Computed values

tetragonal CaMg₄Ga₂ (space group P4₂/mnm) by r2SCAN => bulk modulus 44 GPa
trigonal GeSiO₄ (space group P3₁21) by r2SCAN => bulk modulus 43 GPa
orthorhombic SnO (space group Pmn2₁) by r2SCAN+rVV10 => bulk modulus 21 GPa [measured: SnO (P4/nmm): bulk modulus 35 GPa]
tetragonal Cu₂CdO₄ (space group I4₁/a) by r2SCAN+U => bulk modulus 149 GPa
tetragonal GdCu₉In₂ (space group P4/mbm) by r2SCAN => bulk modulus 124 GPa
rock-salt YN (space group Fm3̄m) by r2SCAN+rVV10 => bulk modulus 173 GPa
rhombohedral As₃Te₄ (space group R3̄m) by LDA => bulk modulus 62 GPa
La2CuSnO6 (space group P21/m) by r2SCAN => bulk modulus 149 GPa
cubic Hf₆Ni₈Be₁₅ (space group Fm3̄m) by PBEsol => bulk modulus 157 GPa
Cu3Co3Te2O12 (space group I213) by r2SCAN+U => bulk modulus 162 GPa
orthorhombic Ca₃YTe₄ (space group Cmmm) by r2SCAN+rVV10 => bulk modulus 48 GPa
hexagonal Nb₅Ge₃B (space group P6₃/mcm) by r2SCAN => bulk modulus 199 GPa